Computed values

compound & space group & functional & mean linear thermal expansion at 300 K by r2SCAN [10⁻⁶/K] & mean linear thermal expansion from 300 to 1000 K by r2SCAN [10⁻⁶/K] & mean Grüneisen parameter at 300 K by r2SCAN & thermal pressure coefficient at 300 K by r2SCAN [MPa/K] & experimental value \\
\hline
Ba$_{2}$TaN$_{3}$ & C2/c & r2SCAN, quasi-harmonic to first order & 10.5 & 11.2 & 1.20 & 2.03 & - \\
Gd$_{3}$Pd$_{4}$ & R$\bar{3}$ & r2SCAN, quasi-harmonic to first order & 12.37 & 12.6 & 1.79 & 3.49 & - \\
TaN & P-62m & r2SCAN, quasi-harmonic to first order & 4.1 & 5.17 & 1.49 & 3.91 & linear thermal expansion coefficient = 3.2 10⁻⁶/K (ε, hexagonal) \\
cubic Laves phase SrPd$_{2}$ & Fd$\bar{3}$m & r2SCAN, quasi-harmonic to first order & 14.06 & 14.4 & 1.88 & 3.77 & - \\